With DFT (PBEsol), we obtain for the band of the O-H stretch of hydrogen-bonded OH bonded to two Al (2 modes per cell) at the reacting site after the step O-SiMe3* + TiCl4 → O-TiCl3* + SiMe3Cl (earlier: SiMe3(NMe2) binds at O-H and loses NMe2 as HNMe2) on (0001)-oriented α-Al2O3 with a hydroxylated surface (15.3 bridging OH sites/nm²) (lateral cell size 1.4 nm²) (remark: the product may have lower forms) a mean length of the stretching bonds of 0.979 Å. Calculations on gaseous Mo(NtBu)(NMe2)2 (name: (tert-butylimido)bis(dimethylamido)molybdenum) with binary-encounter-Bethe (BEB) theory on G0W0 levels//ωB97X-D3(BJ) (remark: not checked against measurements; a ground state's spin is unsure) yield a total electron-impact ionization cross section at 8 eV of 0.980 Å², a total electron-impact ionization cross section at 10 eV of 2.40 Å², a total electron-impact ionization cross section at 12 eV of 4.20 Å², a total electron-impact ionization cross section at 15 eV of 8.17 Å², a total electron-impact ionization cross section at 20 eV of 16.6 Å² and a total electron-impact ionization cross section at 30 eV of 28.3 Å². With rev-vdW-DF2, we obtain for the reaction Ru(PhEt)(chd)* → Ru(chd)* + PhEt* on Ru(10-11) (PhEt: ethylbenzene, chd: 1,3-cyclohexadiene) (remark: this method missed its lab check; an adsorbed state has a lower form, perhaps behind a barrier; the path may rise further; only an estimate, as no saddle converged) an activation barrier from the adsorbed reactant of 0.84 eV. With r²SCAN+rVV10, we obtain for the reaction O-H* + O-Cu(dmap)* → (O)2Cu* + Hdmap (later ligand exchange; following O-H* + Cu(dmap)2 → O-Cu(dmap)* + Hdmap; the grafted Cu is bonded to one O of the surface; dmap = 1-dimethylamino-2-propoxo) on OH-covered a-SiO2 with 4.1 OH nm⁻² (1.45 nm² slab cell) (remark: may be largely strain; one patch of a glass that a learned potential made) a zero-point correction to the reaction energy (to the separated products) of -0.03 eV. Calculations on the metathesis reaction ZnCl2 + SiH2I2 → ZnClI + SiH2ClI in the gas phase with r²SCAN-D4//ωB97X-D3(BJ) (remark: not checked against measurements) yield a reaction enthalpy at 298 K of -36.6 kJ/mol. With B3LYP-D4/C-PCM with no outer waters, we obtain for aqueous [WOF2(OH)2]⁻ (distorted trigonal bipyramidal, doublet) a bond length from W to F of 1.972 Å, a bond length from W to oxo of 1.727 Å and a bond length from W to hydroxide of 1.965 Å. Calculations on N on Si's site near the interface of pseudomorphic Si0.75Ge0.25 on Si(001) (7.9 Å into Si0.75Ge0.25 from interface 1, local environment 1 Ge + 3 Si) with HISS (remark: one site in one model; the same calculation in HSE06 missed its lab check) yield an effective correlation energy U (charge 0) of 0.65 eV. Calculations on the elementary step SiH2OC(CH3)(CHC(CH3)(O))* → SiHOC(CH3)(CHC(CH3)(O))* + H* over the Rh(100) slab with optB88-vdW//rev-vdW-DF2 (remark: the same calculation in rev-vdW-DF2 missed its lab check) yield an activation barrier from the adsorbed reactant of 0.36 eV. With HSEsol, we obtain for the F-In pair (F_O–In_Hf) in monoclinic HfO2 (charge-state-specific ground-state geometry) (remark: not checked against measurements) a relaxation volume (charge +1, Fermi level at the valence band top) of 2.4 Å³ and a relaxation volume (charge +1, Fermi level at the conduction band bottom) of 4.2 Å³. Calculations on a C atom (in C5H7O2; bonded to O and 2 C; one of 2 alike) of reacted acetylacetone (enol) (split into C5H7O2 (on Zr) and H (on O)) on pristine (001) facet of m-ZrO2 (0.93 nm⁻² coverage) with PBEsol ΔSCF on r²SCAN+rVV10 geometries (remark: its lab check passed, but had no case like this; the surface is metastable, as it has a lower form; other products may be lower; less sure, as electrons probably drifted into a level that the hole pulls down) yield a core-level C 1s binding energy (from the vacuum level of the adsorbate-free surface, calibrated to one measured line) of 292.85 eV. With DFT (r2SCAN), we obtain for the 14 non-hydroxyl O atoms (those within 4 Å of the defect) at interstitial H (charge +1; as a hydroxyl; nearest metals Ga at 2.4 Å, Ga at 2.4 Å, Ga at 2.8 Å, Zn at 3.0 Å and Ga at 3.1 Å) in amorphous oxide with a metal composition of In:Ga:Zn = 1:4:1 (remark: not checked against measurements; a learned potential made the glass; without the cell's charged background, about 0.2 eV higher per unit of positive charge) a mean initial-state O 1s binding-energy shift (relative to the same atoms without the defect) of 0.11 eV. Calculations on the reaction CCl4(g) → CCl3* + Cl* (dissociative adsorption; CCl3 goes to the As atom and Cl to the Ga atom) at two top atoms that face each other across a trough (bare Ga and bare As) on GaAs(110) surface without adsorbates (1.35 nm² slab cell) with rev-vdW-DF2//r²SCAN+rVV10 (remark: r2SCAN+rVV10 missed its lab check on barriers; its electronic state is in doubt; the path was followed in a higher electronic state) yield an activation barrier (from the adsorbed state) of 0.41 eV, a transition-state energy (relative to the separated reactants) of 0.03 eV, a reverse barrier of 1.32 eV and an overall barrier (largest rise from any state to a later one) of 0.41 eV. Calculations on the gas-phase ligand exchange Cu(acac)2 + SiCl4 → Cu(acac)Cl + SiCl3OC(CH3)(CHC(CH3)(O)) (acac: acetylacetonate) with ωB97X-D3(BJ) yield a transition-state entropy at 298 K and 1 bar (relative to the separated reactants, doublet path, step 1 of 2) of -184.5 J/(mol K) and a zero-point contribution to the transition-state enthalpy (relative to the separated reactants, doublet path, step 1 of 2) of 2.7 kJ/mol. With optB88-vdW on rev-vdW-DF2 geometries, we obtain for an ordered monolayer of the carboxylic acid C5H10O2 (R-COOH → RCOO* + ½ H2, R = butyl) on clean Al(111) (molecules packed at 4.15 per nm², 2 to a cell) (remark: not checked against measurements; a thicker slab binds a little more weakly) a reaction energy per molecule (from the uncoated surface and the gas, negative if favourable) of -2.29 eV. With RPBE on r²SCAN geometries, we obtain for Ca diffusion via vacancies in C1 Mo2 in Pbcn, orthorhombic (substituting for Mo, with an Mo vacancy partner, cell setting a < c < b) (remark: not checked against measurements; activation energies built on it missed their lab check) a migration barrier (along [001]) of 3.58 eV, a upper bound on the migration barrier (within the (010) plane) of 3.63 eV, a upper bound on the migration barrier (in all three dimensions) of 3.76 eV and a top of the highest hop in which the guest moves (above the lowest guest-vacancy pair) of 2.63 eV. Calculations on an ordered alloy with B substituting for 1 of 8 Ga atoms in Ga1 N1 in P63mc, hexagonal (B4 parent lattice, cell formula Ga7BN8, cell symmetry P3m1, total charge 0, tensile axis [0001], uniaxial stress conditions) with DFT (r2SCAN) yield a volume change (at 8.4% tensile strain) of 5.8 %, a volume change (at 8.8% tensile strain) of 6.1 % and a volume change (at 10% tensile strain) of 7.1 %.